Computed values

amorphous InGaZnO4 of low density (5.24 g/cm³), In atom (bonded to 5 O at 2.03 to 2.42 Å), defect-free, quenched sample 2 by HSE06 on r²SCAN geometries (remark: such values missed their lab check, which had only other elements; a learned potential made the glass) => ¹¹⁵In quadrupolar coupling constant C_Q -342 MHz